SnIn3Cu2Au2 (Pmm2) (+2% biaxial strain parallel to (010), zero out-of-plane strain) was studied in PBE, where its average in-plane normal stress (+ tensile, − compressive) equals 2.604 GPa. Within PBEsol, Hf2SrBaO6 (P4/mmm) (ε_biax = -1.5% in the (001) plane) is found to have an average in-plane normal stress (+ tensile, − compressive) of -6.671 GPa. Within r2SCAN, In2Sc5N7 (C2/m) (ε_biax = -2.25% in the (001) plane) is found to have an average in-plane normal stress (+ tensile, − compressive) of -11.01 GPa. PbGe5 (P2_1) (ε_biax = +2% in the (001) plane) was studied in PBE, where its average in-plane normal stress (+ tensile, − compressive) equals 1.763 GPa.